First-principles data

DFT-HSE06 predicts that a Li_C center in 4H-SiC [P6₃mc, #186] (at the 2a Wyckoff position with 4 Si nearest neighbours, average distance 1.89 Å) (remark: a charge may not be stable) has a zero phonon line (electron capture at charge +2) of 1.69 eV, a relaxation energy (electron capture at charge +2) of 0.56 eV, a mean phonon energy (electron capture at charge +2) of 54 meV, a lower bound on the Huang Rhys factor (electron capture at charge +2) of 10.5, a classical barrier to nonradiative capture (electron capture at charge +2) of 0.57 eV and an emission peak if radiative (electron capture at charge +2) of 1.13 eV.
DFT-HSE06 predicts that an In_Mo center in rhombohedral MoS₂ (remark: not checked against measurements) has a zero phonon line (electron capture at charge 0) of 0.98 eV, a relaxation energy (electron capture at charge 0) of 0.07 eV, an emission peak if radiative (electron capture at charge 0) of 0.91 eV and an emission width at 300 K (electron capture at charge 0) of 0.14 eV.
DFT-HSE06 predicts that interstitial Si in rutile MgF2 [P42/mnm] (remark: a lower state may be missing; this method missed its lab check on levels) has a zero phonon line (hole capture at charge +1) of 6.60 eV, a relaxation energy (hole capture at charge +1) of 3.13 eV, a mean phonon energy (hole capture at charge +1) of 41 meV, a lower bound on the Huang Rhys factor (hole capture at charge +1) of 75.4, a classical barrier to nonradiative capture (hole capture at charge +1) of 0.96 eV and an emission peak if radiative (hole capture at charge +1) of 3.47 eV.
DFT-HSE06 predicts that a Mn_Ge center in GeSi₃ [P4̄m2, #115] (ordered alloy) (remark: this method missed its lab check on levels) has a zero phonon line (hole capture at charge -1) of 0.54 eV, a relaxation energy (hole capture at charge -1) of 0.12 eV, a mean phonon energy (hole capture at charge -1) of 30 meV, a lower bound on the Huang Rhys factor (hole capture at charge -1) of 4.0, a classical barrier to nonradiative capture (hole capture at charge -1) of 0.36 eV and an emission peak if radiative (hole capture at charge -1) of 0.42 eV.
DD-RSH-CAM gives a Zn_Si center in sinoite (Si₂ON₂) a zero phonon line (electron capture at charge -1) of 5.10 eV, a relaxation energy (electron capture at charge -1) of 1.20 eV, a mean phonon energy (electron capture at charge -1) of 98 meV, a lower bound on the Huang Rhys factor (electron capture at charge -1) of 12.2, a classical barrier to nonradiative capture (electron capture at charge -1) of 3.16 eV and an emission peak if radiative (electron capture at charge -1) of 3.90 eV.
r2SCAN with HSE06 band edges gives a Pᵢ center in ferroelectric orthorhombic HfO₂ (remark: a lower state may be missing) a zero phonon line (hole capture at charge -1) of 3.32 eV, a relaxation energy (hole capture at charge -1) of 1.38 eV and an emission width at 300 K (hole capture at charge -1) of 0.69 eV.
DD-RSH-CAM predicts that an Agᵢ center in monoclinic ZrO₂ [P2₁/c, #14] (remark: a lower state may be missing; this method missed its lab check on levels) has a zero phonon line (electron capture at charge +2) of 4.11 eV, a relaxation energy (electron capture at charge +2) of 1.53 eV, a mean phonon energy (electron capture at charge +2) of 63 meV, a classical barrier to nonradiative capture (electron capture at charge +2) of 1.09 eV, an emission peak if radiative (electron capture at charge +2) of 2.58 eV and an emission width at 300 K (electron capture at charge +2) of 0.80 eV.
DD-RSH-CAM predicts that a Ruᵢ center in anatase (TiO₂) (remark: a lower state may be missing; the guest may have taken a host atom's site; this method missed its lab check on levels) has a zero phonon line (electron capture at charge +5) of 2.59 eV, a relaxation energy (electron capture at charge +5) of 0.84 eV, a mean phonon energy (electron capture at charge +5) of 87 meV, a lower bound on the Huang Rhys factor (electron capture at charge +5) of 9.7, a classical barrier to nonradiative capture (electron capture at charge +5) of 0.91 eV and an emission peak if radiative (electron capture at charge +5) of 1.75 eV.
DFT-HSE06 predicts that a Be_Al center in GaAl₇N₈ [Cm, #8] (alloy with ordered site occupancy, 4b crystallographic site with 4 adjacent nitrogen atoms, 1.89 Å away on average) (remark: not checked against measurements) has a zero phonon line (electron capture at charge 0) of 4.29 eV, a relaxation energy (electron capture at charge 0) of 1.19 eV, a mean phonon energy (electron capture at charge 0) of 63 meV, a lower bound on the Huang Rhys factor (electron capture at charge 0) of 19.0, a classical barrier to nonradiative capture (electron capture at charge 0) of 2.02 eV and an emission peak if radiative (electron capture at charge 0) of 3.10 eV.
DD-RSH-CAM predicts that an Ag_In center in ZnInGaO₄ [R3m, #160] has a zero phonon line (hole capture at charge -1) of 2.63 eV, a relaxation energy (hole capture at charge -1) of 0.91 eV, a mean phonon energy (hole capture at charge -1) of 43 meV, a lower bound on the Huang Rhys factor (hole capture at charge -1) of 21.1, a classical barrier to nonradiative capture (hole capture at charge -1) of 0.81 eV and an emission peak if radiative (hole capture at charge -1) of 1.72 eV.
r2SCAN with HSE06 band edges gives a Co_Ga center in GaN (remark: this method missed its lab check on levels) a zero phonon line (hole capture at charge -1) of 1.80 eV, a relaxation energy (hole capture at charge -1) of 0.36 eV, a mean phonon energy (hole capture at charge -1) of 77 meV, a lower bound on the Huang Rhys factor (hole capture at charge -1) of 4.6, a classical barrier to nonradiative capture (hole capture at charge -1) of 1.46 eV and an emission width at 300 K (hole capture at charge -1) of 0.41 eV.
DFT-HSE06 predicts that C on O's site in WO3 [P21/c] (on the 4e site with 2 W neighbours at a mean 1.97 Å) (remark: not converged with the cell's size; a lower state may be missing; an unsure finite-size correction) has a zero phonon line (hole capture at charge +5) of 2.62 eV, a relaxation energy (hole capture at charge +5) of 0.63 eV, a mean phonon energy (hole capture at charge +5) of 75 meV, a classical barrier to nonradiative capture (hole capture at charge +5) of 1.55 eV, an emission peak if radiative (hole capture at charge +5) of 1.98 eV and an emission width at 300 K (hole capture at charge +5) of 0.54 eV.
DD-RSH-CAM gives Zr on Y's site in cubic Y2O3 [Ia-3] (on the 8a site with 6 O neighbours at a mean 2.28 Å) (remark: a lower state may be missing; this method missed its lab check on levels) a zero phonon line (hole capture at charge 0) of 6.12 eV, a relaxation energy (hole capture at charge 0) of 1.26 eV, a mean phonon energy (hole capture at charge 0) of 59 meV, a lower bound on the Huang Rhys factor (hole capture at charge 0) of 21.3, a classical barrier to nonradiative capture (hole capture at charge 0) of 4.66 eV and an emission peak if radiative (hole capture at charge 0) of 4.86 eV.
r2SCAN with HSE06 band edges predicts that a K_Ga center in GaAs has a zero phonon line (hole capture at charge -2) of 0.78 eV.
DD-RSH-CAM gives a C_Al center in AlSb (remark: this method missed its lab check on levels) a zero phonon line (hole capture at charge -1) of 1.06 eV, a relaxation energy (hole capture at charge -1) of 0.10 eV, a mean phonon energy (hole capture at charge -1) of 35 meV, a lower bound on the Huang Rhys factor (hole capture at charge -1) of 2.8, a classical barrier to nonradiative capture (hole capture at charge -1) of 2.34 eV and an emission peak if radiative (hole capture at charge -1) of 0.96 eV.
DFT-HSE06 predicts that a S_F center in rhombohedral AlF₃ (remark: not checked against measurements) has a zero phonon line (hole capture at charge -1) of 6.40 eV, a relaxation energy (hole capture at charge -1) of 1.50 eV, a mean phonon energy (hole capture at charge -1) of 70 meV, a lower bound on the Huang Rhys factor (hole capture at charge -1) of 21.3, a classical barrier to nonradiative capture (hole capture at charge -1) of 4.00 eV and an emission peak if radiative (hole capture at charge -1) of 4.90 eV.
r2SCAN with HSE06 band edges predicts that Bi on Ta's site in B-Ta2O5 [C2/c] has a zero phonon line (hole capture at charge -1) of 2.48 eV, a relaxation energy (hole capture at charge -1) of 0.93 eV, a mean phonon energy (hole capture at charge -1) of 70 meV, a lower bound on the Huang Rhys factor (hole capture at charge -1) of 13.3, a classical barrier to nonradiative capture (hole capture at charge -1) of 0.64 eV and an emission width at 300 K (hole capture at charge -1) of 0.64 eV.
DFT-HSE06 gives a Bi_Mg center in MgO (remark: a charge may not be stable) a zero phonon line (electron capture at charge +2) of 4.87 eV, a relaxation energy (electron capture at charge +2) of 1.22 eV, a mean phonon energy (electron capture at charge +2) of 88 meV, a lower bound on the Huang Rhys factor (electron capture at charge +2) of 13.9, a classical barrier to nonradiative capture (electron capture at charge +2) of 2.74 eV and an emission peak if radiative (electron capture at charge +2) of 3.65 eV.
DFT-HSE06 gives a Ca_W center in tungstenite (WS₂) [P6₃/mmc, #194] a zero phonon line (hole capture at charge -2) of 0.83 eV, a relaxation energy (hole capture at charge -2) of 0.11 eV, a mean phonon energy (hole capture at charge -2) of 14 meV, a lower bound on the Huang Rhys factor (hole capture at charge -2) of 7.5, a classical barrier to nonradiative capture (hole capture at charge -2) of 1.23 eV and an emission peak if radiative (hole capture at charge -2) of 0.72 eV.
DFT-HSE06 predicts that a Mo_Al center in CuAu-I GaAlAs₂ (ordered alloy) has a zero phonon line (hole capture at charge 0) of 0.97 eV, a relaxation energy (hole capture at charge 0) of 0.10 eV, an emission peak if radiative (hole capture at charge 0) of 0.87 eV and an emission width at 300 K (hole capture at charge 0) of 0.17 eV.
DFT-HSE06 predicts that interstitial Au in alpha-Si3N4 [P31c] (remark: a lower state may be missing; this method missed its lab check on levels) has a zero phonon line (hole capture at charge 0) of 3.63 eV, a relaxation energy (hole capture at charge 0) of 0.88 eV, a mean phonon energy (hole capture at charge 0) of 75 meV, a lower bound on the Huang Rhys factor (hole capture at charge 0) of 11.7, a classical barrier to nonradiative capture (hole capture at charge 0) of 2.15 eV and an emission peak if radiative (hole capture at charge 0) of 2.75 eV.
DFT-HSE06 gives an Au_Zr center in HfZrO₄ [Cmmm, #65] a zero phonon line (hole capture at charge -2) of 2.81 eV, a relaxation energy (hole capture at charge -2) of 1.34 eV, a mean phonon energy (hole capture at charge -2) of 68 meV, a lower bound on the Huang Rhys factor (hole capture at charge -2) of 19.8, a classical barrier to nonradiative capture (hole capture at charge -2) of 0.40 eV and an emission peak if radiative (hole capture at charge -2) of 1.47 eV.
DFT-HSE06 gives a Niᵢ center in h-BN (remark: a lower state may be missing; this method missed its lab check on levels) a zero phonon line (hole capture at charge 0) of 2.99 eV, a relaxation energy (hole capture at charge 0) of 0.90 eV, a mean phonon energy (hole capture at charge 0) of 90 meV, a classical barrier to nonradiative capture (hole capture at charge 0) of 1.21 eV, an emission peak if radiative (hole capture at charge 0) of 2.09 eV and an emission width at 300 K (hole capture at charge 0) of 0.69 eV.
DFT-HSE06 predicts that a Co_Ti center in tetragonal PbTiO₃ [P4mm, #99] (remark: this method missed its lab check on levels) has a zero phonon line (electron capture at charge -1) of 1.80 eV, a relaxation energy (electron capture at charge -1) of 1.15 eV, a mean phonon energy (electron capture at charge -1) of 74 meV, a lower bound on the Huang Rhys factor (electron capture at charge -1) of 15.6 and a classical barrier to nonradiative capture (electron capture at charge -1) of 0.09 eV.